First-principles data

formula & symmetry & case & method & remark & result & observed \\
\hline
ordered PbSnSeTe0.5S0.5 & Cm & under uniaxial strain of -0.8% in the [010] direction & HSE06 hybrid DFT & without LO-TO splitting & highest Γ-point phonon frequency 180 cm-1 & - \\
YbPd2Si2 & I4/mmm & on the lattice of YbNi2Si2 & HSE06 hybrid DFT & - & computed Eg 0.00 eV & unstrained YbPd2Si2 (ThCr2Si2 type, I4/mmm): band gap = 0 eV (a metal, no gap) \\
HfZrS3Te & P3m1 & - & rVV10 & - & B0 36 GPa & - \\
Ga2AlPBi2 & Imm2 & - & PET-OMAD-S (machine-learned potential) & - & G_Hill 22.71 GPa; Hill-averaged Young's modulus 59.20 GPa; polycrystalline Poisson's ratio ν (Hill average) 0.303; speed of sound (longitudinal, polycrystalline) 3.596 km s⁻¹; S-wave velocity of the polycrystalline material 1.910 km s⁻¹; Debye temperature from elastic constants 210.9 K & - \\
B11 AgTi & P4/nmm & - & r2SCAN meta-GGA & doubtful & average Fermi velocity 2.712 10⁵ m/s & - \\
Mg4GeSe5 & I4/m & - & DFT (PBEsol) & - & effective mass of electrons 0.34 m0 & - \\
Rb2KInI2Br2 & P2/m & - & r2SCAN meta-GGA & doubtful & reciprocal of the direction-averaged inverse hole effective mass 1.421 m0 & - \\
MoN2F4 & P-1 & - & r2SCAN+rVV10 & without LO-TO splitting & highest Γ-point phonon frequency 2418 cm-1 & - \\